DFT results

threefold-coordinated Ge atom with one dangling bond and three Ge neighbours, near the interface between GeO2 and Ge(001), 1.5 Å into the Ge from interface 2, total charge 0, reaction: Ge• + H2 → Ge-H + H
functional: r2SCAN
remark: one path at one site in one model; the released atom ends up bonded, not free; not checked against measurements
transition-state energy, ETS, with the bare neutral dangling bond and H2 in the gas phase as the energy zero: 1.01 eV
reaction energy ΔEr with non-interacting reactants and non-interacting products: 1.57 eV

N-Al2Ga dangling bond near the polar Al0.25Ga0.75N/Si3N4 interfaces, 0.8 Å into the Al0.25Ga0.75N from interface 2, the N face, (000-1), of Al0.25Ga0.75N against Si3N4, total charge 0, reaction: N• + H2 → N-H + H
functional: r2SCAN+rVV10
remark: one path at one site in one model; the released atom ends up bonded, not free; the H2 is bound to the site; not checked against measurements
transition-state energy, ETS, with the bare neutral dangling bond and H2 in the gas phase as the energy zero: 0.23 eV
reaction energy ΔEr with non-interacting reactants and non-interacting products: -0.11 eV

N DB with three Ga back bonds near the SiO2/GaN interfaces on the polar faces, 0.8 Å into the GaN from interface 2, the N face, (000-1), of GaN against SiO2, total charge 0, reaction: N• + H2 → N-H + H
functional: HSE06
remark: one path at one site in one model; not checked against measurements
transition-state energy, ETS, with the bare neutral dangling bond and H2 in the gas phase as the energy zero: 0.71 eV
energy of the final state with respect to the neutral dangling bond plus free H2: -0.05 eV
reaction energy ΔEr with non-interacting reactants and non-interacting products: -0.38 eV

Si_3≡Si• defect near the interface of the HfO2/SiO2/Si(001) stack, 0.6 Å into the Si from interface 4, the lower (001) face of Si against SiO2, total charge 0, reaction: Si• + H2 → Si-H + H
functional: LC-ωPBE
remark: one path at one site in one model; the released atom ends up bonded, not free; an end point may not be fully relaxed; more than one step, with one saddle converged; the same calculation in HSE06 missed its lab check
transition-state energy, ETS, with the bare neutral dangling bond and H2 in the gas phase as the energy zero: 1.35 eV

an N dangling bond (backed by three Ga) near the interface of HfO2 on GaN(0001), 1.1 Å into the GaN from interface 2, the N face, (000-1), of GaN against HfO2, total charge 0, reaction: N• + H2 → N-H + H
functional: HSE06
remark: one path at one site in one model; the released atom ends up bonded, not free; may include a change elsewhere in the stack; not checked against measurements
transition-state energy, ETS, with the bare neutral dangling bond and H2 in the gas phase as the energy zero: 0.79 eV
energy of the final state with respect to the neutral dangling bond plus free H2: -0.59 eV
reaction energy ΔEr with non-interacting reactants and non-interacting products: -0.07 eV

C dangling bond back-bonded to three Si atoms near the Al2O3/4H-SiC(0001) interface, 1.0 Å into the 4H-SiC from interface 2, the C face, (000-1), of 4H-SiC against Al2O3, total charge 0, reaction: among the atoms of C• + H2, a step that breaks C-H and Al-H and forms C-H, Al-H and Al-H
functional: HISS
remark: one path at one site in one model; a more direct path may be much lower; the dangling bond's spin starts on another atom; an end point may not be fully relaxed; more than one step, with one saddle converged; the same calculation in HSE06 missed its lab check
transition-state energy, ETS, with the bare neutral dangling bond and H2 in the gas phase as the energy zero: 1.58 eV

Ga DB backed by three N atoms near the interface of Si3N4 with the polar faces of GaN, 0.6 Å into the GaN from interface 1, the Ga face, (0001), of GaN against Si3N4, total charge 0, reaction: Ga• + H2 → Ga-H + H
functional: HISS
remark: one path at one site in one model; a route with other bond changes is lower; the released atom ends up bonded, not free; an end point may not be fully relaxed; more than one step, with one saddle converged; not checked against measurements
transition-state energy, ETS, with the bare neutral dangling bond and H2 in the gas phase as the energy zero: 1.52 eV

threefold-coordinated Si atom with one dangling bond and three Si neighbours, near the interface between SiO2 and Si(001), 0.7 Å into the Si from interface 2, total charge 0, reaction: Si• + H2 → Si-H + H
functional: LC-ωPBE
remark: one path at one site in one model; the released atom ends up bonded, not free; an end point may not be fully relaxed; more than one step, with one saddle converged; the same calculation in HSE06 missed its lab check
transition-state energy, ETS, with the bare neutral dangling bond and H2 in the gas phase as the energy zero: 1.16 eV